Compound, Space group, Method, Remark, Distance to the next valence band [eV]
rhombohedral HgIn2ZrBr6, R3, r²SCAN+rVV10, -, 0.58
monoclinic TlHgICl2, P21/m, r²SCAN+rVV10, -, 0.00
Tl2CaCdF6, P4/mmm, r2SCAN, -, 0.23
SrErCuS3, Cmcm, r2SCAN, -, 0.00
C14H16Cl2N4O4, C2/c, r²SCAN+rVV10, -, 0.00
orthorhombic BaCaMgAs2, Cmc21, r²SCAN+rVV10, -, 0.23
monoclinic FrVOCl4, C2, r²SCAN+U+rVV10, -, 0.39
triclinic C10H16N2O8Pd, P1, r²SCAN+rVV10, -, 0.17
hexagonal NaBeSb, P63/mmc, r2SCAN, -, 0.00
monoclinic Na2AgNpO6, C2/m, r2SCAN, "Its Ag is formally divalent, but has no moment here. Opposed spins weren't tried, and may lie lower and have a far wider gap, so this state and its values may be false", 0.11
C4H12N14O2, P21/c, r²SCAN+rVV10, -, 0.00
monoclinic Cs4OBrF, P21/m, r²SCAN+rVV10, -, 0.00
C9H14ClN3O3, P21, r²SCAN+rVV10, -, 0.00
triclinic C12H11NO3, P-1, r²SCAN+rVV10, -, 0.03
SrPdPt2O6, Cmmm, r2SCAN, -, 0.26
hexagonal RbAgBrF, P-6m2, r²SCAN+rVV10, -, 1.38
tetragonal CsK2TeF, P4/mmm, r²SCAN+rVV10, -, 0.00
trigonal TlTaTeO6, P312, r2SCAN, -, 1.35
Ba2SrSb2, P-3m1, r²SCAN+rVV10, -, 1.06
CsPaGeO5, C2/c, r2SCAN, -, 0.17
tetragonal Ba3Ti2S7, I4/mmm, r2SCAN, -, 0.00
monoclinic C10H9BrRu, P21/m, r²SCAN+rVV10, -, 0.00
Na3PO2S2, Pbca, r2SCAN, -, 0.00
monoclinic AgMnO4, P21/c, r2SCAN, -, 0.00
monoclinic Pb3TiO5, P21, r2SCAN, -, 0.14
tetragonal MgTiPt2Sb2, I-42d, r2SCAN, -, 0.09
CoAsTe, Pbca, r2SCAN, -, 0.00
orthorhombic C5H7Cl2N5O, Pnma, r²SCAN+rVV10, -, 0.00
cubic KLiBaZnF6, F-43m, r2SCAN, -, 0.00
monoclinic Li2PbThS4, P2/m, r2SCAN, -, 0.90
orthorhombic LiTlThS3, Cmcm, r²SCAN+rVV10, -, 0.22
cubic Pr3Sb5O12, I-43m, r2SCAN, -, 0.00